DFT results

r2SCAN+rVV10 gives a suspended 2-cation-layer-thick membrane cut parallel to the (011) plane of polar orthorhombic HfO$_2$ (Pmn2_1) (indices referred to a 3.4 × 5.1 × 3.8 Å cell, clean surfaces, faces labeled by the as-cut polarization) (remark: not checked against measurements; the film left that phase as it relaxed, and what it became depends on the search) an excess normal force per unit width per face along the 6.81 Å cell edge (positive in tension) of 5.11 N/m, a surface excess stress per side of the slab, at right angles to the 6.81 Å cell axis (negative if compressive) of 1.49 N/m and a magnitude of the shear component of the excess stress per face along the 6.81 Å axis of 0.76 N/m.